* Al2Ti5C3 MAX phase, (11-20) plane strained biaxially by -2%: r²SCAN+rVV10 density of states within about 0.2 eV of the Fermi level 0.307 states/eV per atom
* tetragonal ZnPt3Mg4 (space group #123): DFT-LDA density of states within about 0.2 eV of the Fermi level 0.278 states/eV per atom
* trigonal TaVSiC3 (space group #156), uniaxial strain ε = -1% along [1-100]: v2-sregTM density of states within about 0.2 eV of the Fermi level 0.469 states/eV per atom
* rhombohedral NbS2 (space group #166): rVV10 density of states within about 0.2 eV of the Fermi level 0.664 states/eV per atom, mean Fermi velocity 4.011 10⁵ m/s, shear modulus (Hill average) 19.65 GPa, Young's modulus (Hill average) 51.63 GPa, elastic constant C11 140.5 GPa, elastic constant C12 35.35 GPa
* monoclinic SnIn2Cu4Sb (space group #6): HSE06 hybrid DFT density of states within about 0.2 eV of the Fermi level 0.284 states/eV per atom
* tetragonal Co2SmP2 (space group #139), +1.6% [001] uniaxial strain, lateral dimensions fixed: DFT (PBEsol) density of states within about 0.2 eV of the Fermi level 2.126 states/eV per atom, spin polarisation near the Fermi level 80.09 %, largest spin moment on one atom 5.320 μB, energy relative to the unstrained cell 1.593 meV/atom, uniaxial stress, positive in tension 1.928 GPa
* orthorhombic TiC (space group #65): DFT (PBEsol) density of states within about 0.2 eV of the Fermi level 0.280 states/eV per atom, mean Fermi velocity 4.746 10⁵ m/s
* tetragonal RuTaN (space group #129): r2SCAN meta-GGA density of states within about 0.2 eV of the Fermi level 0.576 states/eV per atom
* epsilon-Pu (space group Im-3m): r2SCAN meta-GGA (remark: not the ground state) density of states within about 0.2 eV of the Fermi level 3.244 states/eV per atom, mean Fermi velocity 2.365 10⁵ m/s, spin polarisation near the Fermi level 72.83 %, largest spin moment on one atom 5.492 μB
* monoclinic Sn4GeSiC2 (space group #6), uniaxial strain ε = +3% along [100]: DFT (PBEsol) density of states within about 0.2 eV of the Fermi level 0.256 states/eV per atom, energy relative to the unstrained cell 7.149 meV/atom, uniaxial stress, positive in tension 3.435 GPa
* zinc blende CoN, (110) plane strained biaxially by +2%: BLYP density of states within about 0.2 eV of the Fermi level 0.791 states/eV per atom, mean Fermi velocity 4.570 10⁵ m/s, energy relative to the unstrained cell 6.486 meV/atom, mean in-plane stress, positive in tension 5.258 GPa
* orthorhombic AlRuMg (space group #38), with the lattice vectors of MgRuGa: r2SCAN meta-GGA density of states within about 0.2 eV of the Fermi level 0.337 states/eV per atom